Simulation summary

Task: estimate the r2SCAN result for tetragonal Au₄RuSc₅ (space group P4/mmm).
Answer: elastic constant (C11) 178 GPa, elastic constant (C12) 90.7 GPa, elastic constant (C13) 102 GPa, elastic constant (C33) 159 GPa, elastic constant (C44) 49.6 GPa and elastic constant (C66) 47.3 GPa

Task: estimate the r2SCAN + spin-orbit coupling result for rhombohedral Li₁₂N₆U (space group R3̄).
Answer: valence spin splitting 0.00 meV, valence spin splitting coefficient α 0.00 eV Å, conduction spin splitting 0.00 meV and conduction spin splitting coefficient α 0.00 eV Å

Task: estimate the r2SCAN result for tetragonal CaNi₄P₂Sb (space group P4/mmm).
Answer: quadrupole coupling size (Ni) 11.0 MHz, highest NQR line (Ni) 5.51 MHz, field gradient Vzz (Sb) 3.17 ×10²¹ V/m², field gradient's asymmetry (Sb) 0.00, quadrupole coupling size (Sb) 41.6 MHz and highest NQR line (Sb) 12.5 MHz

Task: estimate the r2SCAN+rVV10 result for Sr4BiAsO (space group I4mm).
Answer: mean Bader basin volume (Sr) 20.5 Å³, mean Bader basin volume (Bi) 59.0 Å³, mean Bader basin volume (As) 48.2 Å³ and mean Bader basin volume (O) 17.0 Å³